Calculated properties

| formula | functional | remark | formation energy when neutral (W-rich, with V from bcc V) [eV] | formation energy when neutral (S-rich, with V from bcc V) [eV] |
|---|---|---|---|---|
| vanadium occupying one W lattice site in 2H-WS2 (free-standing monolayer, εxx = εyy = +2%) | HSE06 hybrid DFT | a hybrid suits the metal reservoir poorly; a lower bound, as the guest's own compounds aren't counted; not checked against measurements | -0.09 | -2.79 |